Computed values

formula & case & method & remark & result \\
\hline
Si-O hydrolysis of SiF$_{3}$-OGa(OH)$_{2}$(H$_{2}$O) (Ga silicate cluster) aided by H$_{3}$PO$_{4}$(aq) & 3 further explicit waters, etchant at 1 mol/L, associative path & r2SCAN-D4/SMD//B3LYP-D4 & this method missed its lab check; the vibrations don't confirm a saddle; includes the metal's uptake of water; the metal may hold too few waters; forms with a further bridge, which can be much lower, were left out & Gibbs energy of the third activated complex (breaking of the Si-O bond and transfer of H) minus that of the separated reactants at 25 °C -4.2 kJ mol⁻¹ \\
NH$_{3}$-assisted Si-N hydrolysis step in aqueous etching of SiCN (modeled by the Si(CH$_{3}$)(OH)$_{2}$-NHSiH$_{3}$ cluster) & 3 further explicit waters, etchant at 1 mol/L, associative path & PBE0-D3(BJ)/SMD//B3LYP-D4 & this method missed its lab check; in ωB97M-V/SMD it lies below a neighboring minimum, so is no barrier from that side & Gibbs free energy change from the isolated reactants to transition state 3 (silicon–nitrogen bond scission) at 25 °C 43.5 kJ mol⁻¹ \\